Calculated properties

Compound, Symmetry, Method, Volume per atom [Å³/atom]
HfTiTa2Ge2, I4mm, r²SCAN, 18
RbKMg2BiSb, Imm2, mBEEF, 34
ordered Ba0.25Sr0.75O, Amm2, optPBE-vdW, 24
Au2Ag3, Immm, r²SCAN, 17
HgInPS, Cm, HSE06, 26
CuAl5, P4/mmm, SevenNet-0 (machine-learned potential), 16
Ga6NSbP2As2, Pm, PET-OMAD-S (machine-learned potential), 20
K3NbO2Se2, Fmm2, HSE06, 30
La2AgP2O, C2/m, GGA-PBEsol, 20
Sr5CaZn6, Cmmm, AM05, 27
MgYCu, P-62m, r²SCAN, 21
Fr2RbLuF6, Fm-3m, r2SCAN+D3(BJ)-ATM, 22